Computed values

With a mean-field microkinetic model on rev-vdW-DF2 (worse than guessing on published processes), we obtain for ABC-type thermal ALD of NiAl (A = Ni(iPr2DAD)2, B = Al(CH3)2Cl, C = H2) on NiAl(110) with Al/Ni termination (doses: 10 Pa for 2 s then 100 Pa for 10 s then 100 Pa for 10 s, with 5 s purges, iPr-dad: 1,4-diisopropyl-1,4-diazabutadiene) (remark: this model missed its lab check; the model has no sink for the precursor's carbon, so any that stays limits growth; no growth of NiAl, with solid AlN favoured; that may be false, as this functional puts deposition too far uphill) a net growth per cycle of aluminum at a deposition temperature of 200 °C of 0.00 atoms/nm² and a net growth per cycle of nickel at a deposition temperature of 200 °C of 0.00 atoms/nm².